r2SCAN run on Mn5Al3 (Im-3m, cubic) finished: calculated E_gap = 0.00 eV
TASK run on ordered Cs0.2Rb0.8I0.4Cl0.6 (Immm, orthorhombic) finished: electron effective mass m* = 0.56 mₑ
PBEsol run on ordered Zn0.5Hg0.5SnO3 (R3, rhombohedral), constrained to the ZnHgPb2O6 lattice finished: lowest zone-centre optic mode frequency (negative when imaginary) = 43.99 cm-1
AM05 run on BaSr4N2S2 (C2/m, monoclinic) (remark: doubtful: it includes the strain energy of another functional's geometry) finished: alloy formation enthalpy from the C2/m parent compounds Sr5N2S2 and Ba5N2S2 = 5.781 meV atom⁻¹
PET-OMAD-S (machine-learned potential) run on Zr4NbV3W4 (P2/m, monoclinic) finished: formation energy = -0.06 eV atom⁻¹
HSE12s run on L12 MnPt3 (Pm-3m, cubic), biaxial ε∥ = +2%, (111) plane finished: DOS near EF (about ±0.2 eV) = 0.449 states/eV per atom, near-EF spin polarization = -1.42 %, highest spin magnetic moment among all atomic sites = 4.494 μB, energy difference ΔE with respect to the unstrained lattice = 14.18 meV atom⁻¹, average of the two in-plane principal stresses (tension taken as positive) = 7.129 GPa; vs experimental value: unstrained MnPt3 (Cu3Au type, Pm-3m): ordered moment 3.64 μB (for Mn)
PET-OMat-S (machine-learned potential) run on Hf2ZrInC (P4/mmm, tetragonal) finished: V/N = 18.7 A^3/atom
HSE06 run on MnNiSi4 (P4/mmm) finished: DOS near EF (about ±0.2 eV) = 0.239 states/eV per atom
RS-DDH run on YS2 (C2/m, monoclinic) finished: calculated E_gap = 3.02 eV
PET-MAD-S 1.6 (machine-learned potential) run on HfNbGe2 (R-3m, rhombohedral) finished: lowest zone-centre optic mode frequency (negative when imaginary) = 128.0 cm-1
B3LYP+SOC run on Sr2ZnO2Br2 (C2/m, monoclinic), biaxial ε∥ = -1%, (100) plane finished: calculated direct band gap = 5.503 eV
WC run on BaAuMg2Si (I4mm, tetragonal) finished: V/N = 24.0 A^3/atom
HSE06 run on Mn3Pb (P63/mmc, hexagonal) (remark: doubtful; without LO-TO splitting) finished: ω_max(Γ) = 200 cm-1
PET-OMat-S+D3(BJ) (machine-learned potential) run on beta-SeO2 (Pmc21), -1.6% biaxial strain in the (001) plane finished: lowest zone-centre optic mode frequency (negative when imaginary) = 35.90 cm-1
LDA run on AgLiCu2Br4 (I222, orthorhombic), constrained to the KLiCu2Br4 lattice finished: calculated E_gap = 0.54 eV
r2SCAN run on Al6PAs5 (C222), +0.75% biaxial strain in the (001) plane (remark: without LO-TO splitting) finished: ω_max(Γ) = 421 cm-1
r2SCAN run on ordered HgSe0.5S0.5 (C2/m, monoclinic), constrained to the Pb2SeS lattice finished: lowest zone-centre optic mode frequency (negative when imaginary) = -82.42 cm-1
PBEsol run on La2Rh (R-3m) (remark: doubtful: it relaxed to a cell whose proportions differ from the given one's by over 8%) finished: DOS near EF (about ±0.2 eV) = 1.041 states/eV per atom, avg. Fermi velocity vF = 3.807 10⁵ m/s, shear modulus (VRH average) = 13.21 GPa, aggregate Young's modulus Y (VRH) = 34.30 GPa, C11 = 64.71 GPa, C12 = 37.98 GPa
PBEsol run on ordered In0.25Ga0.25Al0.5N (P-42m, tetragonal), biaxial ε∥ = +0.8%, (110) plane finished: energy difference ΔE with respect to the unstrained lattice = 1.651 meV atom⁻¹, average of the two in-plane principal stresses (tension taken as positive) = 2.921 GPa
HSE06 run on InPO4 (Cmcm, orthorhombic), constrained to the BiPO4 lattice finished: calculated E_gap = 2.49 eV; vs experimental value: unstrained InPO4 (orthorhombic, Cmcm): band gap 4.5 eV
r2SCAN run on WMo2Pt (P42/mmc, tetragonal) finished: V/N = 15.5 A^3/atom
N12 run on VSe2 (P42/mnm) finished: V/N = 19.2 A^3/atom
PBEsol run on BaAuIn (P-6m2, hexagonal) finished: lowest zone-centre optic mode frequency (negative when imaginary) = 65.88 cm-1
HSE06 run on B2NP (P-4m2, tetragonal), at 8 GPa finished: volumetric strain = -3.084 %